formula	case	functional	restoring force on the departing fragment at 147.75 fs [eV/Å]	restoring force on the departing fragment at 203.33 fs [eV/Å]	restoring force on the departing fragment at 245.93 fs [eV/Å]
hydroxylated monoclinic HfO2(-111), with 2.3 terminal OH and 2.3 bridging OH per nm², then modified (OH replaced by Br: 0.8 per nm²)	recoil ejection of Hf from the surface, kick along the outward normal to the Hf atom, which has 6 Hf-O and 1 Hf-Br bonds to the surface and lies 2.12 Å below the highest atom, 1.31 nm² cell at 0 K, one trajectory after a recoil of 22.12 eV, the departing fragment being the kicked atoms with any ligands that hung on them, less any that have broken away	r2SCAN molecular dynamics	-0.48	0.49	1.11